Calculated properties

At the LAK on r2SCAN geometries level, a Ga atom (bonded to 4 O; 2.51 Å from the defect) at interstitial H (charge -1; as H on metal; nearest metals Ga at 1.7 Å, Zn at 1.7 Å, Ga at 2.5 Å, In at 3.5 Å and In at 3.6 Å) in amorphous In-Ga-Zn oxide (In:Ga:Zn = 2:3:1) (remark: such values missed their lab check; a learned potential made the glass; usually not the lowest form at this charge; includes a lasting rearrangement of the glass) shows a quadrupole coupling C_Q of ⁷¹Ga of -22.8 MHz. According to rev-vdW-DF2, the reaction Ir(MeCp)(chd)* → Ir(MeCp)* + chd* on Ir(211) precovered with 7.7 O per nm² (1.82 nm² cell, chd: 1,3-cyclohexadiene) (remark: this method missed its lab check on clean surfaces' barriers; an adsorbate's ring lies on the surface, and has nearly left its metal; an adsorbed state may be short-lived; the barrier may be far too high, as the path may not begin at the reactant's lowest pose; DFT didn't follow the whole path) has an activation barrier from the adsorbed reactant of 0.97 eV. According to optB88-vdW//rev-vdW-DF2, SiCl3I adsorbed on Co/Si-terminated CoSi2(110) (remark: the same calculation in rev-vdW-DF2 missed its lab check) has an adsorption energy (negative if bound) of -0.79 eV and a formation energy (against HCl(g), SiH4(g), HI(g) and H2(g)) of -3.88 eV. At the r2SCAN+rVV10 level, a surface O atom (bonded to 2 Hf, and to Al of the adsorbate; 0.7 Å below the adsorbate-free surface's top heavy atom) beside the adsorbed product of the step O-H* + O-AlMe(OiPr)* → (O)2Al(OiPr)* + CH4 (earlier: AlMe2(OiPr) monomer binds at O-H and loses Me as CH4) on hydroxylated monoclinic HfO<sub>2</sub>(-111) surface (2.3 terminal OH/nm², 2.3 bridging OH/nm²) (surface coverage 0.76 nm⁻²) (remark: the product may have lower forms) shows a shortest bond length O-Hf of 2.02 Å, a longest bond length O-Hf of 2.23 Å and a bond length O-Al (to the adsorbate) of 1.75 Å. According to r²SCAN, ruthenium at the titanium position (RuTi) in rhombohedral BaO<sub>3</sub>Ti (R3m, No. 160) has a Bader charge of the Ru atom (defect charge -2) of 1.36 e. According to RPBE at r2SCAN's lattice, a hydrogen interstitial (H<sub>i</sub>) in zircon-type O<sub>4</sub>SiZr (charge +1, C1 symmetry, local vibrational mode: the 2nd highest of 4, a bend or wag of H across its bond to O) has a harmonic wavenumber of 1222 cm-1. According to r²SCAN, potassium at the silicon position (KSi) in Mo<sub>3</sub>Si (Pm-3n, No. 223) (remark: not checked against measurements) has a solution energy (against bulk K and bulk Si) of 9.17 eV. According to RPBE//rev-vdW-DF2, the elementary step CH<sub>3</sub>CH* → CH<sub>2</sub>CH* + H* on the Al/Cu-terminated θ-CuAl<sub>2</sub>(101) surface has an activation barrier from the adsorbed reactant of 1.16 eV. According to rev-vdW-DF2, the CH<sub>3</sub>OH* → CH<sub>2</sub>OH* + H* reaction on toluene-precovered (1.1 toluene/nm²) Mo(110) (cell cross-section 1.75 nm^2) has a C-H distance in the transition state (breaking bond) of 1.47 Å, a magnitude of the transition state's imaginary frequency (rigid slab) of 1082 cm-1, a net Bader charge on the adsorbate in the transition state of -0.41 e and a zero-point correction to the forward barrier of -0.17 eV. At the DD-PBE0 on HSE06 geometries level, strontium at the aluminum position (SrAl) in AlN (charge 0, spin 1/2, about Cs symmetry, nucleus: Sr with 5 N at 2.28 to 2.95 Å, part of the defect, 2.28 Å from the atom with the most spin) (remark: the isotropic part lacks core polarization) shows an isotropic ⁸⁷Sr hyperfine coupling a of -8.09 MHz and an axial ⁸⁷Sr hyperfine coupling b (A∥ = a + 2b) of -15.5 MHz. At the ωB97M-V/SMD//B3LYP-D4 level, the acid-hydrolytic rupture of the Si–N linkage of SiF<sub>3</sub>-N(SiH<sub>3</sub>)<sub>2</sub> (a molecular model of silicon nitride) by H<sub>3</sub>O⁺ in aqueous media (2 additional explicit H₂O, etchant at 1 mol L⁻¹, associative reaction path) (remark: this method missed its lab check) shows a Gibbs energy of the fourth transition state relative to the separated reactants (Si-N breaks, 25 °C) of 39.5 kJ/mol and a Gibbs energy of the product complex relative to the separated reactants (25 °C) of -6.8 kJ/mol. At the ωB97X-D3(BJ) level, the gas-phase reaction of IrCl(CO)<sub>3</sub> with SiH<sub>2</sub>Cl<sub>2</sub> giving the oxidative-addition product IrH(SiHCl<sub>2</sub>)Cl(CO)<sub>3</sub> shows a Si-H distance (broken bond, in the product) of 2.78 Å, a Si-H Mayer bond order (broken bond, in the product) of 0.04, a Ir-Si distance (new bond in the product) of 2.34 Å, a Ir-Si Mayer bond order (new bond in the product) of 0.80, a Ir-H distance (new bond in the product) of 1.61 Å and a Ir-H Mayer bond order (new bond in the product) of 0.77.